DFT results

[r2SCAN with HSE06's shift] non-crystalline B2O3/ZrO2-doped SiO2 (13 mol% B2O3 and 6.8 mol% ZrO2) (remark: a learned potential made the glass): calculated Tauc-plot optical bandgap = 6.241 eV, refractive index n at λ = 633 nm = 1.504
[r2SCAN with HSE06's shift] non-crystalline ZrO2-MgO-Ta2O5-SiO2 (25.8 mol% MgO, 13.5 mol% SiO2 and 12.4 mol% Ta2O5, balance ZrO2) (remark: a learned potential made the glass): calculated Tauc-plot optical bandgap = 5.036 eV, refractive index n at λ = 633 nm = 2.027
[r2SCAN with HSE06's shift] non-crystalline Al2O3-SiO2 (34.2 mol% Al2O3, balance SiO2) (remark: a learned potential made the glass): calculated Tauc-plot optical bandgap = 6.334 eV, refractive index n at λ = 633 nm = 1.570
[r2SCAN with HSE06's shift] non-crystalline Hf0.76Ti0.24O2 (remark: a learned potential made the glass): calculated Tauc-plot optical bandgap = 4.332 eV, refractive index n at λ = 633 nm = 2.163
[r2SCAN with HSE06's shift] amorphous Sb32Ge20Te48 (remark: a learned potential made the glass; this method failed a lab check: Tauc gap, between like materials): calculated Tauc-plot optical bandgap = 0.451 eV
[r2SCAN with HSE06's shift] non-crystalline SiO2-doped Al2O3 (16.5 mol% SiO2) (remark: a learned potential made the glass): calculated Tauc-plot optical bandgap = 5.640 eV, refractive index n at λ = 633 nm = 1.679
[r2SCAN with HSE06's shift] non-crystalline Si0.65Al0.18B0.17O0.5N0.88 (remark: a learned potential made the glass): calculated Tauc-plot optical bandgap = 4.890 eV, refractive index n at λ = 633 nm = 1.867
[r2SCAN with HSE06's shift] non-crystalline Y2O3-SiO2-Al2O3 (44.2 mol% Y2O3 and 10.9 mol% Al2O3, balance SiO2) (remark: a learned potential made the glass): calculated Tauc-plot optical bandgap = 5.915 eV, refractive index n at λ = 633 nm = 1.810